Compound	Space group	Method	ΔH_f [eV/atom]
CuSbTe2	P3m1, no. 156	PBEsol	0.13
TaNbTe8	P422	PET-OMat-S (machine-learned potential)	-0.30